DFT results

scission of surface-bound SiClCH3 into surface-bound CH3 and SiCl on Co(0001); harmonic transition-state theory on optB88-vdW//rev-vdW-DF2 (remark: the same calculation in rev-vdW-DF2 missed its lab check on barriers); log10 of the forward rate constant in s⁻¹ at 200 °C: 3.3; log10 of the forward rate constant in s⁻¹ at 300 °C: 4.8; log10 of the forward rate constant in s⁻¹ at 400 °C: 6.0; base-10 logarithm of the per-site reverse rate constant in s⁻¹ at 300 °C and unit coverages: 6.6